Calculated properties

Q: What does PBE give for BaO2Pb (P4/mmm, no. 123)?
A: The bulk modulus is 77 GPa.

Task: estimate the CHGNet 0.3.0 (machine-learned potential) result for B3Co4 (C2/c, no. 15).
Answer: volume 8.3 Å³ per atom